* clean Pt(111) surface, reaction HfCp2Me2 → Hf(C5H5)Me2* + C5H5* (HfCp2Me2 = bis(cyclopentadienyl)dimethylhafnium), lateral cell area: 1.07 nm²: r²SCAN+rVV10 (remark: its electronic state is in doubt) Bader charge on the reacting Pt atom in the transition state 0.04 e, Bader charge on the reacting Hf atom in the transition state 2.13 e